Simulation summary

ωB97X-D3(BJ) gives the gas-phase oxidative addition of CH3OH to [Rh(acac)(cod)] to give [RhH(CH3O)(acac)(cod)] (acac: acetylacetonate, cod: 1,5-cyclooctadiene) a q_Hirshfeld(Rh) in the first reactant of 0.34 e, a length of the reacting O–H bond in the second reactant of 0.96 Å, a MBO of the reacting O–H bond in reactant 2 of 0.98 and a Hirshfeld charge on O in the second reactant of -0.26 e.